TiRhCuGa (space group F-43m), ε_biax = -1.2% in the (111) plane
functional: r2SCAN+rVV10
volume: 13.5 Å3/atom